First-principles data

Crystal & Case & Functional & Remark & Atoms-in-molecules (AIM) charge on Hf in the ground state [e] & QTAIM charge of Hf in the presence of the core hole, including the hole's charge [e] \\
\hline
hydroxylated monoclinic HfO$_2$($\bar{1}$11) surface (2.3 terminal OH/nm², 2.3 bridging OH/nm²) & surface Hf atom (bonded to 6 O, and to Cl of the adsorbate; 1.5 Å below the adsorbate-free surface's top heavy atom) beside intact adsorbed SiH3Cl, at a coverage of 0.76/nm² & r2SCAN on r2SCAN+rVV10 geometries & partly dissociated, with a bond stretched by over 18%; at best metastable, as a reacted form is lower & 2.63 & 2.75 \\